Relaxed structures from a DFT study of the aqueous equilibrium [Cd(C3H2O4)(H2O)6] + C3H2O4²⁻ ⇌ [Cd(C3H2O4)2(H2O)3]²⁻ + 3 H2O; ligand, in any protonation state: malonate

They can include metastable forms and fragments. Learned potentials proposed many of the starting structures.

A dissolved species (6 C, 1 Cd, 12 H and 12 O atoms, charge -2, singlet), relaxed in B3LYP-D4 in a continuum of water:
31
pbc="F F F"
Cd -0.503 0.737 -0.336
O 1.663 0.033 -0.555
C 2.32 0.213 -1.631
O 2.206 1.226 -2.373
C 3.259 -0.896 -2.06
C 2.552 -1.988 -2.891
O 3.288 -2.881 -3.379
O 1.294 -1.938 -3.035
H 4.083 -0.494 -2.665
H 3.691 -1.391 -1.177
O -0.626 -0.905 5.46
C -0.85 -0.463 4.306
O -0.409 0.639 3.862
C -1.731 -1.344 3.394
C -1.968 -0.722 2.033
O -1.067 -0.905 1.152
O -3.006 -0.028 1.856
H -2.685 -1.513 3.915
H -1.224 -2.314 3.286
O 0.081 2.599 -1.663
O -0.176 2.036 1.603
O -0.872 -0.607 -2.245
O -2.768 1.409 -0.335
H -0.514 2.692 -2.423
H 0.926 2.189 -2.023
H -0.281 1.468 2.42
H 0.726 2.387 1.643
H -1.139 -0.064 -3.003
H -0.016 -1.046 -2.521
H -3.238 1.006 -1.082
H -3.015 0.861 0.47

A dissolved species (6 C, 1 Cd, 10 H and 11 O atoms, charge -2, singlet), relaxed in B3LYP-D4 in a continuum of water:
28
pbc="F F F"
Cd 0.668 0.329 -0.394
O -2.965 -1.359 0.942
C -2.845 -2.595 1.195
O -3.678 -3.271 1.848
C -1.598 -3.349 0.687
C -0.721 -2.492 -0.204
O 0.146 -1.759 0.373
O -0.924 -2.513 -1.448
H -1.034 -3.68 1.572
H -1.943 -4.243 0.147
O 1.952 4.456 -0.771
C 1.386 3.402 -0.414
O 1.292 2.367 -1.161
C 0.755 3.343 0.984
C 1.426 2.336 1.93
O 1.369 1.095 1.626
O 1.985 2.766 2.961
H 0.783 4.339 1.437
H -0.295 3.032 0.862
O -1.648 0.731 -0.069
O 2.922 -0.466 -0.803
O 0.127 -0.391 -2.595
H -2.082 0.942 -0.909
H -2.097 -0.096 0.266
H 2.918 -1.251 -1.374
H 3.421 0.201 -1.302
H 0.933 -0.6 -3.091
H -0.251 -1.272 -2.296

A dissolved species (6 C, 1 Cd, 8 H and 10 O atoms, charge -2, singlet), relaxed in B3LYP-D4 in a continuum of water:
25
pbc="F F F"
Cd 0.218 0.357 -0.525
O -0.923 -1.298 0.522
C -0.561 -1.719 1.67
O 0.637 -1.804 2.05
C -1.66 -2.09 2.646
C -2.144 -0.886 3.483
O -1.768 0.281 3.162
O -2.907 -1.146 4.445
H -1.314 -2.869 3.338
H -2.536 -2.476 2.102
O 1.191 2.151 -1.464
C 1.467 2.21 -2.714
O 1.865 3.248 -3.278
C 1.314 0.929 -3.547
C -0.124 0.398 -3.622
O -0.677 -0.003 -2.537
O -0.693 0.36 -4.731
H 1.933 0.149 -3.072
H 1.688 1.109 -4.561
O 2.164 -0.655 0.252
O -0.646 1.643 1.187
H 1.72 -1.151 1.007
H 0.022 2.204 1.61
H -1.029 1.07 1.915
H 2.764 -0.013 0.664

A dissolved species (6 C, 1 Cd, 6 H and 9 O atoms, charge -2, singlet), relaxed in B3LYP-D4 in a continuum of water:
22
pbc="F F F"
Cd 0.299 0.479 -0.332
O 0.755 2.463 0.552
C 1.959 2.895 0.667
O 2.231 4.07 0.975
C 3.109 1.905 0.434
C 3.191 1.354 -0.996
O 2.216 0.635 -1.426
O 4.201 1.602 -1.68
H 2.951 1.048 1.111
H 4.057 2.388 0.688
O -2.105 -2.5 1.091
C -3.099 -2.607 0.313
O -4.064 -3.39 0.487
C -3.156 -1.723 -0.958
C -1.973 -0.793 -1.019
O -0.892 -1.191 -1.547
O -2.04 0.334 -0.435
H -4.098 -1.158 -0.936
H -3.169 -2.393 -1.83
O 0.175 -1.109 1.356
H -0.688 -1.604 1.247
H 0.139 -0.705 2.237

A dissolved species with 12 outer waters (6 C, 1 Cd, 34 H and 23 O atoms, charge -2, singlet), relaxed in B3LYP-D4 in a continuum of water:
64
pbc="F F F"
Cd 0.01 -0.11 -0.157
O -3.712 -1.674 0.583
C -3.332 -2.858 0.784
O -3.61 -3.518 1.832
C -2.496 -3.542 -0.292
C -1.08 -2.987 -0.4
O -0.657 -2.216 0.51
O -0.391 -3.331 -1.406
H -2.417 -4.623 -0.107
H -2.981 -3.409 -1.271
O 1.579 3.875 -0.643
C 0.756 2.98 -0.318
O 0.581 1.932 -1.015
C -0.085 3.165 0.941
C 0.229 2.171 2.067
O 0.082 0.93 1.859
O 0.594 2.639 3.177
H 0.027 4.186 1.316
H -1.136 2.999 0.656
O -2.235 0.217 -0.645
O 2.318 -0.682 0.186
O 0.574 -0.858 -2.35
H -2.351 0.157 -1.629
H -2.782 -0.517 -0.255
H 2.35 -1.665 0.052
H 2.74 -0.316 -0.629
H 1.521 -0.617 -2.454
H 0.526 -1.825 -2.226
O -0.26 1.941 -3.639
H 0.454 1.593 -4.193
H 0.119 1.961 -2.73
O 3.139 0.2 -2.284
H 3.949 -0.162 -2.673
H 3.183 1.184 -2.423
O 3.24 2.905 -2.596
H 2.62 3.29 -1.924
H 2.87 3.167 -3.453
O 3.45 0.595 2.366
H 3.071 0.096 1.607
H 4.374 0.308 2.41
O 2.222 -3.354 -0.382
H 2.847 -3.596 -1.083
H 1.333 -3.389 -0.807
O -1.818 -2.635 -3.744
H -1.25 -2.817 -4.508
H -1.313 -2.974 -2.971
O 2.147 6.067 0.859
H 1.898 5.279 0.31
H 1.491 6.743 0.633
O -5.053 -2.289 3.779
H -4.527 -2.728 3.06
H -5.125 -2.959 4.474
O -2.379 0.096 -3.356
H -1.6 0.669 -3.539
H -2.096 -0.827 -3.543
O -2.678 -6.005 2.375
H -3.47 -6.541 2.522
H -3.024 -5.104 2.142
O 0.984 0.86 5.224
H 1.064 1.419 6.01
H 0.844 1.495 4.478
O 1.625 5.194 3.491
H 1.815 5.512 2.581
H 1.235 4.3 3.361

A dissolved species with 12 outer waters (6 C, 1 Cd, 36 H and 24 O atoms, charge -2, singlet), relaxed in B3LYP-D4 in a continuum of water:
67
pbc="F F F"
Cd 0.826 0.127 1.025
O -3.158 -0.098 -2.234
C -3.006 0.647 -1.224
O -3.298 0.307 -0.04
C -2.418 2.042 -1.42
C -1.012 2.115 -0.828
O -0.31 1.07 -0.875
O -0.619 3.211 -0.329
H -3.06 2.791 -0.937
H -2.344 2.285 -2.49
O -0.42 -4.08 0.519
C -0.129 -2.877 0.327
O 0.218 -2.091 1.268
C -0.208 -2.318 -1.093
C 1.114 -1.769 -1.622
O 1.756 -0.939 -0.891
O 1.515 -2.143 -2.746
H -0.917 -1.475 -1.077
H -0.589 -3.079 -1.78
O 1.386 2.435 1.232
O -1.405 0.553 1.905
O 1.171 -0.048 3.455
O 3.253 -0.01 1.543
H 0.709 2.857 0.631
H 2.267 2.547 0.796
H -2.107 0.524 1.211
H -1.54 1.403 2.401
H 1.078 0.867 3.803
H 0.383 -0.545 3.761
H 3.742 -0.693 1.024
H 3.257 -0.296 2.469
O -2.244 4.624 1.306
H -1.854 5.504 1.413
H -1.678 4.171 0.629
O 3.897 2.327 0.127
H 3.921 1.533 0.699
H 3.657 1.965 -0.761
O 0.979 2.689 3.875
H 1.588 3.264 4.363
H 1.24 2.746 2.92
O -3.556 -2.792 -2.191
H -4.44 -2.957 -2.548
H -3.456 -1.804 -2.202
O -1.287 -5.766 -1.44
H -1.186 -6.647 -1.052
H -0.961 -5.144 -0.74
O -1.305 -0.032 -4.254
H -1.994 0 -3.546
H -1.716 0.407 -5.012
O 2.917 1.207 -2.196
H 2.404 0.522 -1.707
H 3.408 0.654 -2.84
O 3.751 -0.959 -3.814
H 2.97 -1.414 -3.403
H 4.523 -1.425 -3.459
O -1.743 2.827 3.352
H -1.9 3.535 2.683
H -0.808 2.931 3.634
O 4.318 -1.665 -0.353
H 3.441 -1.423 -0.736
H 4.963 -1.154 -0.866
O -1.192 -1.616 3.594
H -0.71 -2.093 2.885
H -1.504 -0.826 3.096
O -3.538 -2.364 0.619
H -3.467 -1.4 0.424
H -3.567 -2.749 -0.28
